beta-silicon nitride (P6₃/m, hexagonal), Hᵢ center, net spin 0 μB at charge +1 and 1 μB at charge 0, in a metastable form at charge +1 by HSE (remark: a lower electronic state was found; one charge is never the lowest (negative U); from an extrapolated curve; such values missed their lab check) → lattice relaxation energy in charge state 0, starting from the relaxed structure of charge state +1 2.77 eV
zinc-blende gallium arsenide (F4̄3m, cubic), As_Ga center, net spin 0 μB at charge +2 and 1 μB at charge +1 by DD-r²SCAN (remark: such values missed their lab check) → lattice relaxation energy in charge state +2, starting from the relaxed structure of charge state +1 0.16 eV, electron–phonon coupling strength (Huang–Rhys factor) in charge state +2, from the geometry of charge state +1 7.7, effective vibrational energy ħΩ of the charge +2 state along the +2/+1 configuration coordinate 20 meV, lattice relaxation energy in charge state +1, starting from the relaxed structure of charge state +2 0.17 eV, electron–phonon coupling strength (Huang–Rhys factor) in charge state +1, from the geometry of charge state +2 8.1, effective vibrational energy ħΩ of the charge +1 state along the +2/+1 configuration coordinate 20 meV
4H-silicon carbide, nearest-neighbor Mg_Si–Va_C pair, on the hexagonal site of Si and the quasi-cubic site of C, net spin 1 μB at charge +1 and 0 μB at charge 0 by DD-r²SCAN (remark: such values missed their lab check) → lattice relaxation energy in charge state +1, starting from the relaxed structure of charge state 0 0.36 eV, electron–phonon coupling strength (Huang–Rhys factor) in charge state +1, from the geometry of charge state 0 5.7, effective vibrational energy ħΩ of the charge +1 state along the +1/0 configuration coordinate 54 meV, lattice relaxation energy in charge state 0, starting from the relaxed structure of charge state +1 0.44 eV, electron–phonon coupling strength (Huang–Rhys factor) in charge state 0, from the geometry of charge state +1 6.5, effective vibrational energy ħΩ of the charge 0 state along the +1/0 configuration coordinate 61 meV
wurtzite gallium nitride, Pt_Ga center, net spin 2 μB at charge -1 and 1 μB at charge -2 by r²SCAN (remark: one charge would lose its carrier to a band; such values missed their lab check) → lattice relaxation energy in charge state -1, starting from the relaxed structure of charge state -2 0.77 eV, electron–phonon coupling strength (Huang–Rhys factor) in charge state -1, from the geometry of charge state -2 41, effective vibrational energy ħΩ of the charge -1 state along the -1/-2 configuration coordinate 16 meV, lattice relaxation energy in charge state -2, starting from the relaxed structure of charge state -1 0.67 eV, electron–phonon coupling strength (Huang–Rhys factor) in charge state -2, from the geometry of charge state -1 36, effective vibrational energy ħΩ of the charge -2 state along the -1/-2 configuration coordinate 15 meV
diamond cubic silicon, Ti_Si center, net spin 0 μB at charge 0 and 1 μB at charge -1 by HSE (remark: such values missed their lab check) → lattice relaxation energy in charge state 0, starting from the relaxed structure of charge state -1 0.03 eV, electron–phonon coupling strength (Huang–Rhys factor) in charge state 0, from the geometry of charge state -1 1.2, effective vibrational energy ħΩ of the charge 0 state along the 0/-1 configuration coordinate 26 meV, lattice relaxation energy in charge state -1, starting from the relaxed structure of charge state 0 0.03 eV, electron–phonon coupling strength (Huang–Rhys factor) in charge state -1, from the geometry of charge state 0 1.2, effective vibrational energy ħΩ of the charge -1 state along the 0/-1 configuration coordinate 26 meV
HfO2 (Pca21), vacancy of Hf, net spin 0 μB at charge -2 and 1 μB at charge -3, in a metastable form at charge -3 by HSE (remark: a lower electronic state was found; one charge is never the lowest (negative U); from an extrapolated curve; such values missed their lab check) → lattice relaxation energy in charge state -3, starting from the relaxed structure of charge state -2 4.57 eV
alpha-alumina (R3̄c, rhombohedral), Ga_Al center, net spin 0 μB at charge 0 and 1 μB at charge -1 by DD-r²SCAN (remark: one charge is never the lowest (negative U); such values missed their lab check) → lattice relaxation energy in charge state 0, starting from the relaxed structure of charge state -1 2.22 eV, electron–phonon coupling strength (Huang–Rhys factor) in charge state 0, from the geometry of charge state -1 38, effective vibrational energy ħΩ of the charge 0 state along the 0/-1 configuration coordinate 53 meV, effective vibrational energy ħΩ of the charge -1 state along the 0/-1 configuration coordinate 48 meV, PL band width W(0 K) for hole capture by the -1 state 0.84 eV
alpha-quartz silica (P3₂21, trigonal), Siᵢ center, net spin 0 μB at charge +2 and 1 μB at charge +1, in a metastable form at charge +2 by HSE (remark: such values missed their lab check) → lattice relaxation energy in charge state +2, starting from the relaxed structure of charge state +1 2.39 eV, lattice relaxation energy in charge state +1, starting from the relaxed structure of charge state +2 2.49 eV
monoclinic zirconia, Li_Zr center, net spin 1 μB at charge 0 and 0 μB at charge -1 by DD-r²SCAN (remark: such values missed their lab check) → lattice relaxation energy in charge state 0, starting from the relaxed structure of charge state -1 1.49 eV, electron–phonon coupling strength (Huang–Rhys factor) in charge state 0, from the geometry of charge state -1 37, effective vibrational energy ħΩ of the charge 0 state along the 0/-1 configuration coordinate 36 meV, lattice relaxation energy in charge state -1, starting from the relaxed structure of charge state 0 1.63 eV, electron–phonon coupling strength (Huang–Rhys factor) in charge state -1, from the geometry of charge state 0 40, effective vibrational energy ħΩ of the charge -1 state along the 0/-1 configuration coordinate 37 meV
zinc-blende SiGe, nearest-neighbor Va_Si–Fᵢ pair, an ordered alloy, net spin 0 μB at charge +1 and 1 μB at charge 0 by HSE (remark: the same atoms are lower as another defect; such values missed their lab check) → lattice relaxation energy in charge state +1, starting from the relaxed structure of charge state 0 0.19 eV, electron–phonon coupling strength (Huang–Rhys factor) in charge state +1, from the geometry of charge state 0 16, effective vibrational energy ħΩ of the charge +1 state along the +1/0 configuration coordinate 12 meV, lattice relaxation energy in charge state 0, starting from the relaxed structure of charge state +1 0.14 eV, electron–phonon coupling strength (Huang–Rhys factor) in charge state 0, from the geometry of charge state +1 12, effective vibrational energy ħΩ of the charge 0 state along the +1/0 configuration coordinate 12 meV
diamond-cubic germanium (Fd3̄m, cubic), Ag_Ge center, net spin 1 μB at charge -2 and 0 μB at charge -3 by DD-r²SCAN (remark: one charge would lose its carrier to a band; such values missed their lab check) → lattice relaxation energy in charge state -2, starting from the relaxed structure of charge state -3 0.07 eV, electron–phonon coupling strength (Huang–Rhys factor) in charge state -2, from the geometry of charge state -3 6.5, effective vibrational energy ħΩ of the charge -2 state along the -2/-3 configuration coordinate 11 meV, lattice relaxation energy in charge state -3, starting from the relaxed structure of charge state -2 0.08 eV, electron–phonon coupling strength (Huang–Rhys factor) in charge state -3, from the geometry of charge state -2 7.1, effective vibrational energy ħΩ of the charge -3 state along the -2/-3 configuration coordinate 11 meV
w-aluminum nitride, Ni_Al center, net spin 2 μB at charge +1 and 3 μB at charge 0 by r²SCAN (remark: from an extrapolated curve; such values missed their lab check) → lattice relaxation energy in charge state +1, starting from the relaxed structure of charge state 0 0.41 eV, electron–phonon coupling strength (Huang–Rhys factor) in charge state +1, from the geometry of charge state 0 5.7